First-principles data

According to r2SCAN with spin–orbit coupling, holes in La2SiO4(CN2) [P2_1/c] has a peak τ-scaled power factor σS²/τ at 300 K of 14 ×10¹⁰ W/(m K² s), a peak τ-scaled power factor σS²/τ at 600 K of 27 ×10¹⁰ W/(m K² s) and a peak τ-scaled power factor σS²/τ at 900 K of 35 ×10¹⁰ W/(m K² s).
According to r2SCAN+rVV10, ZnIn2Te2Se2 [C2] has a heat capacity per unit mass at constant volume and 298 K of 0.238 kJ/(kg K).
According to r2SCAN with spin–orbit coupling, holes in EuGe2-type CaSi2 [P-3m1] (remark: The undoped crystal's own electrons and holes change the coefficient by 10 μV/K or more up to 10²¹ per cm³ at 300 K, up to 10²¹ at 600 K and up to 10²¹ at 900 K, and the second set's often at heavier doping and lower temperature too. Those values, of which some even have their sign reversed, hang on the overlap, and on giving electrons and holes the same relaxation time. r2SCAN can close a real gap) has a Seebeck coefficient at 300 K and a carrier concentration of 1e+18 cm⁻³ of -11 μV K⁻¹, a Seebeck coefficient at 300 K and a carrier concentration of 1e+19 cm⁻³ of -11 μV K⁻¹, a Seebeck coefficient at 300 K and a carrier concentration of 1e+20 cm⁻³ of -11 μV K⁻¹ and a Seebeck coefficient at 300 K and a carrier concentration of 1e+21 cm⁻³ of -9 μV K⁻¹.
At the r2SCAN+rVV10 level, Ag2AlAsSe4 [I-4] (remark: has imaginary modes; without LO-TO splitting) shows a maximum zone-center phonon frequency (no LO-TO splitting) of 338 cm⁻¹.